r2SCAN run on β-Si3N4, C-for-Si substitution next to a C-for-Si substitution (CSi–CSi), charge -2, Cs symmetry, local vibrational mode: the highest of 3 found about its light atoms, shared by the defect's C and C (remark: further local modes may be missing) finished: harmonic isotopic shift Δν of the doubly labelled ¹³C₂ defect relative to the ¹²C₂ defect = -29.4 cm⁻¹